Simulation summary

rutile TiO₂ [#136], Os_Ti center, charge +2, spin 1, about C2h symmetry, nucleus: Ti with 6 O at 1.84 to 2.09 Å, 3.05 Å from the atom with the most spin, mean of 2 alike by DD-PBE0 on HSE06 geometries (remark: hardly checked against measurements for such a metal) -> isotropic ⁴⁷Ti hyperfine coupling a -5.92 MHz, axial ⁴⁷Ti hyperfine coupling b (A∥ = a + 2b) -0.70 MHz